When MoSnCu6S8 [Pm] (+1% equibiaxial strain in (001), other strain components zero) is calculated with DFT (PBEsol), the mean nearest-neighbour distance is 2.278 Å, the shortest Sn–neighbor distance in the first coordination shell is 2.432 Å and the longest Sn–X distance (X = first-shell neighbor) is 2.440 Å.
We ran DFT (PBE) on CsKTeCl6 [F-43m] (+4.5% biaxial strain in the (111) plane, other dimensions held) and found that its mean nearest-neighbour distance is 2.796 Å, its shortest Cs–neighbor distance in the first coordination shell is 3.776 Å and its longest Cs–X distance (X = first-shell neighbor) is 3.907 Å.
We ran DFT (PBE) on a two-dimensional structure of C (uniaxial strain of -3% parallel to the shortest primitive vector) and found that its mean nearest-neighbour distance is 1.398 Å, its vertical height h between the lowest and highest atoms is 0.000 Å, its shortest C–neighbor distance in the first coordination shell is 1.398 Å, its longest C–X distance (X = first-shell neighbor) is 1.422 Å and its resulting in-plane strain in the transverse direction is 0.562 %.
We ran DFT-LDA on FeCo2Ni [P4/mmm] (+2% uniaxial strain along [100], other dimensions held) and found that its mean nearest-neighbour distance is 2.430 Å, its shortest Fe–neighbor distance in the first coordination shell is 2.430 Å and its longest Fe–X distance (X = first-shell neighbor) is 2.456 Å.
We ran DFT (PBEsol) on ordered CdS0.5Se0.5 [P3m1] (+1% equibiaxial strain in (0001), other strain components zero) and found that its mean nearest-neighbour distance is 2.582 Å, its shortest Cd–neighbor distance in the first coordination shell is 2.539 Å and its longest Cd–X distance (X = first-shell neighbor) is 2.654 Å.
We ran DFT (PBEsol) on SnCoNb half-Heusler (+1.5% equibiaxial strain in (001), other strain components zero) and found that its mean nearest-neighbour distance is 2.576 Å, its shortest Co–neighbor distance in the first coordination shell is 2.576 Å and its longest Co–X distance (X = first-shell neighbor) is 2.576 Å.
We ran DFT (PBE) on a two-dimensional structure of InCuS2 and found that its mean nearest-neighbour distance is 2.514 Å, its vertical height h between the lowest and highest atoms is 2.963 Å, its a is 4.061 Å and its average distance from the S site to its 4 nearest neighbors is 2.514 Å.
We ran DFT (PBEsol) on ordered In0.5Al0.5P0.25As0.75 [Cm] (uniaxial strain ∥ [010]: -2.4%, transverse dimensions constant) and found that its mean nearest-neighbour distance is 2.448 Å, its shortest P–neighbor distance in the first coordination shell is 2.385 Å and its longest P–X distance (X = first-shell neighbor) is 2.545 Å.
We ran DFT (PBEsol) on Ta2NbWC4 [R3m] (+3% shear strain between [1-100] and [11-20]) and found that its mean nearest-neighbour distance is 2.182 Å, its shortest C–neighbor distance in the first coordination shell is 2.160 Å and its longest C–X distance (X = first-shell neighbor) is 2.255 Å.
When AlGaLu2S5O [Cm] (in the In2GaAlS5O lattice) is calculated with DFT (PBEsol), the mean nearest-neighbour distance is 2.273 Å and the average distance from the Lu site to the atoms in its nearest-neighbour shell is 2.560 Å.
When ordered Cs0.5Rb0.5Cl0.5I0.5 [P4mm] (-3.6% equibiaxial strain in (001), other strain components zero) is calculated with DFT (PBEsol), the mean nearest-neighbour distance is 3.303 Å, the shortest Rb–neighbor distance in the first coordination shell is 3.187 Å and the longest Rb–X distance (X = first-shell neighbor) is 3.429 Å.
We ran DFT (PBEsol) on a sheet of MoSSe and found that its mean nearest-neighbour distance is 2.429 Å, its vertical height h between the lowest and highest atoms is 3.361 Å, its a is 3.202 Å, its length of lattice vector b is 5.539 Å and its average distance from the Mo site to its 6 nearest neighbors is 2.452 Å.
When PbAgPt [Imma] (applied [010]–[100] shear of +1.5%) is calculated with DFT-LDA, the mean nearest-neighbour distance is 2.797 Å, the shortest Pb–neighbor distance in the first coordination shell is 3.004 Å and the longest Pb–X distance (X = first-shell neighbor) is 3.452 Å.
We ran DFT (PBEsol) on ordered Sr0.5Ca0.5HfO3 [P4/mmm] (in the SrCaPb2O6 lattice) and found that its mean nearest-neighbour distance is 2.276 Å and its average distance from the Hf site to its 6 nearest neighbors is 2.107 Å.
When BaSr2Ru3O9 [P4/mmm] (+1% biaxial strain in the (100) plane, other dimensions held) is calculated with DFT (PBEsol), the mean nearest-neighbour distance is 2.133 Å, the shortest Sr–neighbor distance in the first coordination shell is 2.749 Å and the longest Sr–X distance (X = first-shell neighbor) is 2.797 Å.
We ran DFT (PBEsol) on NiTi3Si4 [Pm] (-4.5% equibiaxial strain in (100), other strain components zero) and found that its mean nearest-neighbour distance is 2.375 Å, its shortest Si–neighbor distance in the first coordination shell is 2.219 Å and its longest Si–X distance (X = first-shell neighbor) is 2.913 Å.
We ran DFT (PBEsol) on TaNO [C2/m] (+1.6% uniaxial strain along [100], other dimensions held) and found that its mean nearest-neighbour distance is 1.954 Å, its shortest O–neighbor distance in the first coordination shell is 1.919 Å and its longest O–X distance (X = first-shell neighbor) is 1.981 Å.
We ran DFT (PBEsol) on W2Ta [Fmmm] (uniaxial strain ∥ [001]: +2.4%, transverse dimensions constant) and found that its mean nearest-neighbour distance is 2.751 Å, its shortest W–neighbor distance in the first coordination shell is 2.741 Å and its longest W–X distance (X = first-shell neighbor) is 2.829 Å.
When AgTa2 [Cmmm] (in the Mo2Ag lattice) is calculated with r2SCAN meta-GGA, the mean nearest-neighbour distance is 2.718 Å and the average distance from the Ta site to the atoms in its nearest-neighbour shell is 2.870 Å.
When ordered Mg0.125Cd0.375Zn0.5O [P3m1] (+2% equibiaxial strain in (0001), other strain components zero) is calculated with DFT (PBEsol), the mean nearest-neighbour distance is 2.027 Å, the shortest Zn–neighbor distance in the first coordination shell is 1.976 Å and the longest Zn–X distance (X = first-shell neighbor) is 2.072 Å.
When WHfN [Cm] (applied [100]–[001] shear of +3.38%) is calculated with DFT (PBE), the mean nearest-neighbour distance is 2.130 Å, the shortest W–neighbor distance in the first coordination shell is 2.088 Å and the longest W–X distance (X = first-shell neighbor) is 2.220 Å.
When ordered Zr0.5Ti0.5Si [Pmc21] (+2.4% equibiaxial strain in (001), other strain components zero) is calculated with DFT (PBEsol), the mean nearest-neighbour distance is 2.575 Å, the shortest Si–neighbor distance in the first coordination shell is 2.469 Å and the longest Si–X distance (X = first-shell neighbor) is 2.884 Å.
When Co4GeSi3 [P21] (+4.5% shear strain between [100] and [010]) is calculated with DFT (PBEsol), the mean nearest-neighbour distance is 2.297 Å, the shortest Ge–neighbor distance in the first coordination shell is 2.313 Å and the longest Ge–X distance (X = first-shell neighbor) is 2.829 Å.
We ran r2SCAN meta-GGA on ZrGeO4 [Pmn21] (+3% equibiaxial strain in (100), other strain components zero) and found that its mean nearest-neighbour distance is 1.981 Å, its shortest Zr–neighbor distance in the first coordination shell is 2.058 Å and its longest Zr–X distance (X = first-shell neighbor) is 2.233 Å.